Crystal	Symmetry	Method	Calculated least direct gap by G0W0 with spin-orbit coupling [eV]	Calculated excess of the least direct gap over the band gap by G0W0 with spin-orbit coupling [eV]
triclinic NaTc12Br25	P-1	G0W0@r²SCAN (with r²SCAN's spin-orbit coupling added)	2.21	0.01
cinnabar-type HgO	-	G0W0@r²SCAN (with r²SCAN's spin-orbit coupling added)	2.66	0.14
monoclinic Mg2InSbN4	Pc	G0W0@r²SCAN (with r²SCAN's spin-orbit coupling added)	2.62	0.00
Cd2GeSe4	I-4	G0W0@r²SCAN (with r²SCAN's spin-orbit coupling added)	2.05	0.00
LiNbO3-type ZnSnO3	R3c	G0W0@r²SCAN (with r²SCAN's spin-orbit coupling added)	3.56	0.00
cubic ordered Cd0.75Zn0.25S	P-43m	G0W0@r²SCAN (with r²SCAN's spin-orbit coupling added)	2.58	0.00
cinnabar (HgS)	-	G0W0@r²SCAN (with r²SCAN's spin-orbit coupling added)	2.40	0.05
orthorhombic Ag2SiO3	P2_12_12_1	G0W0@r²SCAN (with r²SCAN's spin-orbit coupling added)	2.34	0.00